Computed values

1. monoclinic KCuH2(1 1 0) slab (C2/m), 4.2 Å thin film: DFT (PBEsol) distance between the film's outermost nuclei 3.160 Å, shortest distance between two atoms 1.538 Å
2. CsAuH3 (I4/mmm), (100) surface, 9.3 Å film: hybrid DFT (HSE06) distance between the film's outermost nuclei 8.917 Å, shortest distance between two atoms 1.627 Å
3. LiAuH2 (R-3m), (11-20) surface, 7.8 Å film: hybrid DFT (HSE06) distance between the film's outermost nuclei 6.638 Å, shortest distance between two atoms 1.644 Å
4. CsAlH2 (Cmcm), (100) surface, 8.9 Å film: hybrid DFT (HSE06) distance between the film's outermost nuclei 8.354 Å, shortest distance between two atoms 1.661 Å
5. cubic CsKSiH6(1 1 0) slab (F-43m), 8.6 Å thin film: hybrid DFT (HSE06) distance between the film's outermost nuclei 7.907 Å, shortest distance between two atoms 1.583 Å
6. tetragonal Hf5Mn4Ga(1 1 0) slab (P4/mmm), 8.9 Å thin film: DFT (r2SCAN) (remark: doubtful: the cells may differ in a second way, such as a distortion that only some of them made, so their differences needn't come from the stated change) distance between the film's outermost nuclei 7.844 Å
7. trigonal Y2SSeH2(11-20) slab (P-3m1), 9.4 Å thin film: hybrid DFT (HSE06) distance between the film's outermost nuclei 7.985 Å, shortest distance between two atoms 2.024 Å
8. orthorhombic ScHfGe4(0 1 0) slab (Amm2), 5.7 Å thin film: DFT (r2SCAN) (remark: doubtful: the cells may differ in a second way, such as a distortion that only some of them made, so their differences needn't come from the stated change) distance between the film's outermost nuclei 4.136 Å
9. hexagonal ScSH(11-20) slab (P-6m2), 6.9 Å thin film: hybrid DFT (HSE06) distance between the film's outermost nuclei 5.565 Å, shortest distance between two atoms 1.873 Å
10. CsBH4 (F-43m), (001) surface, 14.4 Å film: hybrid DFT (HSE06) distance between the film's outermost nuclei 12.43 Å, shortest distance between two atoms 1.227 Å
11. orthorhombic RbAgH2Br4(0 1 0) slab (I222), 12.1 Å thin film: hybrid DFT (HSE06) distance between the film's outermost nuclei 11.07 Å, shortest distance between two atoms 1.508 Å
12. CaPtH4 (Immm), (100) surface, 11.6 Å film: hybrid DFT (HSE06) distance between the film's outermost nuclei 10.18 Å, shortest distance between two atoms 1.634 Å